{"compound": "wurtzite AlN", "space_group": "P63mc", "system": "Mg on Al's site next to O on N's site, charge +1, spin 1/2, about Cs symmetry, nucleus: Al with 4 N at 1.87 to 1.91 Å, 1.91 Å from the atom with the most spin", "method": "r²SCAN on HSE06 geometries", "remark": "the isotropic part lacks core polarization", "isotropic hyperfine parameter a for ²⁷Al [MHz]": -21.1, "²⁷Al anisotropic hyperfine constant b (A∥ = a + 2b) [MHz]": 1.01}
{"compound": "alpha-aluminum(III) oxide", "system": "magnesium–silicon complex (MgAl–SiAl), charge +1, spin 1/2, about C1 symmetry, nucleus: Al with 6 O at 1.83 to 1.98 Å, 1.87 Å from the atom with the most spin", "method": "r²SCAN on HSE06 geometries", "remark": "the isotropic part lacks core polarization", "isotropic hyperfine parameter a for ²⁷Al [MHz]": -20.4, "²⁷Al anisotropic hyperfine constant b (A∥ = a + 2b) [MHz]": 0.59}